DFT results

## amorphous InGaZnO4 (cooled at 270 K/ps), Ga atom (neighbours O at 1.87, 1.92, 1.98, 1.99 and 2.06 Å; nearest metal In at 3.00 Å; 4.92 Å from the defect) at an O vacancy (charge +1; the missing O was bonded to 1 In, 1 Ga and 2 Zn; nearest metals Ga at 1.8 Å, In at 2.1 Å, Zn at 2.3 Å, Zn at 2.5 Å and In at 3.6 Å)
HSE06 on r2SCAN geometries results
remark: not checked against measurements; a learned potential made the glass; this method's Ga and In couplings were 30 to 70% too small in two measured radicals; the isotropic part lacks core polarization; this form is never the stable one in HSE06
isotropic component of the ⁶⁹Ga hyperfine coupling tensor: 71.3 MHz
smallest-magnitude principal component of the ⁶⁹Ga HFC tensor: 68.6 MHz
gallium-69 principal hyperfine parameter A of intermediate magnitude: 68.7 MHz
largest-magnitude ⁶⁹Ga A-tensor principal component: 76.6 MHz